Computed values

Crystal & Space group & Case & Functional & Remark & Result \\
\hline
tetragonal BaTiO3 & - & copper-for-titanium substitution (Cu_Ti) & DD-RSH-CAM & the perfect host is probably unstable at 0 K & nearest-neighbor Cu-O distance (charge state +1) 1.93 angstrom; off-center displacement of Cu (charge state +1) 0.51 angstrom; nearest-neighbor Cu-O distance (charge state 0) 1.99 angstrom; off-center displacement of Cu (charge state 0) 0.21 angstrom \\
rhombohedral LiNbO3 & R3c & copper-for-niobium substitution (Cu_Nb) & HSE06 hybrid DFT & - & nearest-neighbor Cu-O distance (charge state -3) 1.97 angstrom; off-center displacement of Cu (charge state -3) 0.07 angstrom; nearest-neighbor Cu-O distance (charge state -4) 2.05 angstrom; off-center displacement of Cu (charge state -4) 0.06 angstrom \\
YAG (Y3Al5O12) & Ia-3d & copper-for-aluminum substitution (Cu_Al), site 16a, first coordination shell 6 × O, average site–O distance 1.92 Å & r2SCAN meta-GGA & - & nearest-neighbor Cu-O distance (charge state -2) 2.17 angstrom; off-center displacement of Cu (charge state -2) 0.03 angstrom \\